Computed values

crystal	space group	theory	V/N [Å^3/atom]
V$_{3}$Li	Cmmm, No. 65	SevenNet-l3i5 (machine-learned potential)	13.8
PbSi3CGe3	Amm2	r2SCAN meta-GGA	19.3